DFT results

compound & symmetry & method & density [g/cm^3] & ⟨d$_{NN}$⟩ [Å] & a-axis lattice constant [Å] & avg. NN distance at the Zr site (8 neighbors) [Å] \\
\hline
Fe$_{2}$ZrGe & Fm$\bar{3}$m, no. 225 & r²SCAN & 8.606 & 2.585 & 5.969 & 2.585 \\